Simulation summary

Task: estimate the PET-MAD-S 1.6 (machine-learned potential) result for Sn$_{3}$Ge$_{4}$Si$_{3}$ in No. 8.
Answer: lowest Γ-point phonon frequency excluding acoustic modes (imaginary reported as negative) 57.46 1/cm

Q: What does DFT-LDA give for WS$_{2}$ in No. 194 (+1.5% uniaxial deformation along [1$\bar{1}$00])?
A: The lowest Γ-point phonon frequency excluding acoustic modes (imaginary reported as negative) is 30.73 1/cm.

Q: What does rigid-ion Morse (force field) give for Zn$_{4}$MgO$_{5}$ in No. 8?
A: The lowest Γ-point phonon frequency excluding acoustic modes (imaginary reported as negative) is 115.1 1/cm.

Task: estimate the GGA-PBE result for InTlZnO$_{4}$ in No. 160.
Answer: lowest Γ-point phonon frequency excluding acoustic modes (imaginary reported as negative) 59.55 1/cm